- second transition state in the aqueous cleavage of the Si-O bond of Si(OH)3-OH by H3PO4, 1 further explicit water, etchant at 1 mol/L, associative path; at this point: H transfer: B3LYP-D4/C-PCM d(Si–O) for the bond to the leaving group 1.748 Å, imaginary frequency magnitude 271 1/cm
- pre-reaction complex of the gas-phase ligand exchange SiH3OCH3 + AlH3 → SiH4 + AlH2(CH3O), multiplicity: singlet: ωB97X-D3(BJ) Si–O separation for the bond that undergoes scission in the reaction 1.70 Å, Mayer bond order of the Si–O bond broken in the reaction 0.88, Al–H separation for the bond that undergoes scission in the reaction 1.61 Å, Mayer bond order of the Al–H bond broken in the reaction 0.89, Si–H distance (bond formed in the reaction) 2.75 Å, Mayer bond index of the Si-H bond that the reaction creates 0.07
- first reaction intermediate formed when H3PO4 breaks the Si-O bond of Si(OH)F2-OSiH3 (a model cluster for SiO2) in water, 4 further explicit waters, etchant at 1 mol/L, associative path; at this point: adduct: B3LYP-D4/C-PCM d(Si–O) for the bond to the leaving group 1.644 Å
- the first transition state in the aqueous cleavage of the Si-O bond of Si(CH3)(OH)2-OSiH3 (a cluster model of a low-k organosilicate) by HF2⁻, 2 further explicit waters, etchant at 1 mol/L, associative path; at this point: Si-F forms: B3LYP-D4/C-PCM d(Si–O) for the bond to the leaving group 1.695 Å, imaginary frequency magnitude 133 1/cm, Si-F distance (forming bond) 2.151 Å, bond angle between the attacking and departing groups 174 deg
- the intermediate in the aqueous cleavage of the Si-O bond of Si(OSiH3)F2-OSiH3 (a cluster model of SiO2) by F⁻, no further explicit waters, etchant at 1 mol/L, associative path; at this point: adduct: B3LYP-D4/C-PCM d(Si–O) for the bond to the leaving group 1.661 Å
- second activated complex formed as water breaks the Si–O bond of Si(OH)2F-OSiH3 (a cluster mimicking SiO2) in an aqueous medium, 6 further explicit waters, in pure water, associative path; at this point: H transfer: B3LYP-D4/C-PCM d(Si–O) for the bond to the leaving group 1.657 Å, imaginary frequency magnitude 506 1/cm
- first transition state in aqueous cleavage of the Si-O bond of Si(CH3)(OH)2-OSiH3 (cluster model of a low-k organosilicate) by HF, 1 further explicit water, etchant at 1 mol/L, associative path; at this point: Si-F forms and 2 H transfers: B3LYP-D4/C-PCM d(Si–O) for the bond to the leaving group 1.718 Å, imaginary frequency magnitude 164 1/cm, Si-F distance (forming bond) 1.964 Å, bond angle between the attacking and departing groups 173 deg
- the sixth transition state in the aqueous cleavage of the Si-O bond of Si(NH2)(OH)2-OSiH3 (a cluster model of silicon oxynitride) by H3PO4 with H3O⁺, 3 further explicit waters, etchant at 1 mol/L, its parts already together, associative path; at this point: Si-O breaks: B3LYP-D4/C-PCM d(Si–O) for the bond to the leaving group 2.369 Å, imaginary frequency magnitude 132 1/cm
- Int-1 of the acidic (H3O⁺) hydrolysis of Si–O in the SiO2 model cluster SiF3–OSiH3 (aqueous), 2 further explicit waters, etchant at 1 mol/L, associative path; at this point: adduct: B3LYP-D4/C-PCM d(Si–O) for the bond to the leaving group 1.657 Å
- transition state of the gas-phase ligand exchange Co(acac)2 + SiH(CH3)3 → CoH(acac) + Si(CH3)3(OC(CH3)(CHC(CH3)(O))), quartet path; acac: acetylacetonate: ωB97X-D3(BJ) Si-O distance (forming bond) 1.96 Å, Mayer bond order of the incipient Si···O bond 0.48
- reactant complex of the gas-phase ligand exchange Co(acac)2 + SiH2I2 → Co(acac)I + SiH2IOC(CH3)(CHC(CH3)(O)), quartet; acac: acetylacetonate: ωB97X-D3(BJ) Si–O distance (bond formed in the reaction) 2.85 Å, Mayer bond index of the Si-O bond that the reaction creates 0.05
- second transition state in the aqueous cleavage of the Si-O bond of SiH(CH3)2-OSiH3 (a cluster model of a silylated oxide or low-k film) by acid hydrolysis with H3O⁺, 3 further explicit waters, etchant at 1 mol/L, associative path; at this point: Si-O breaks: B3LYP-D4/C-PCM d(Si–O) for the bond to the leaving group 2.330 Å, imaginary frequency magnitude 48 1/cm
- the third transition state in the aqueous cleavage of the Si-O bond of Si(OSiH3)F2-OSiH3 (a cluster model of SiO2) by water, 4 further explicit waters, in pure water, associative path; at this point: 2 H transfers: B3LYP-D4/C-PCM d(Si–O) for the bond to the leaving group 1.842 Å, imaginary frequency magnitude 538 1/cm
- second transition state in the aqueous cleavage of the Si-O bond of Si(OH)3-OAl(OH)2(H2O) (a cluster model of a silicate of Al) by water, 3 further explicit waters, in pure water, associative path; at this point: H transfer: B3LYP-D4/C-PCM d(Si–O) for the bond to the leaving group 1.733 Å, imaginary frequency magnitude 540 1/cm
- second saddle point along the reaction coordinate for Si–O cleavage by HF2⁻ in water (SiO2 modeled as a Si(OSiH3)F2-OSiH3 cluster), 4 further explicit waters, etchant at 1 mol/L, associative path; at this point: Si-F forms and H transfer: B3LYP-D4/C-PCM d(Si–O) for the bond to the leaving group 1.721 Å, imaginary frequency magnitude 59 1/cm, Si-F distance (forming bond) 2.609 Å, bond angle between the attacking and departing groups 82 deg
- TS1 structure for attack of H3PO4 on SiF3-OSiH3 (a molecular model of SiO2) leading to Si–O cleavage in water, 6 further explicit waters, etchant at 1 mol/L, associative path; at this point: Si-O forms: B3LYP-D4/C-PCM d(Si–O) for the bond to the leaving group 1.590 Å, imaginary frequency magnitude 90 1/cm, Si-O distance (forming bond) 2.297 Å, bond angle between the attacking and departing groups 85 deg